{"compound": "c-In2O3", "system": "gallium-on-indium substitution, charge +1, spin 1/2, on the In site with 6 O at a mean 2.18 Å, about C1 symmetry, nucleus: In with 6 O at 2.12 to 2.23 Å, 2.23 Å from the atom with the most spin", "method": "DFT-HSE06", "quadrupole coupling eQVzz/h of ¹¹⁵In [MHz]": -117, "field-gradient asymmetry η": 0.22, "net spin on the atom (in its Voronoi cell) [electrons]": -0.009, "net s spin on the atom (in its PAW sphere) [electrons]": -0.007, "net p spin on the atom (in its PAW sphere) [electrons]": -0.007, "net d spin on the atom (in its PAW sphere) [electrons]": 0.002}
{"compound": "Sn in place of one Pd atom 2.3 Å below the Pd(111) surface", "method": "RPBE on rescaled rev-vdW-DF2 geometries", "remark": "the same calculation in rev-vdW-DF2 missed its lab check on pure metals", "substitution energy (Sn taken from solid α-Sn, Pd returned to solid Pd) [eV]": -2.28, "segregation energy (from the like site 4.5 Å deep, negative if this site is favored) [eV]": -0.13}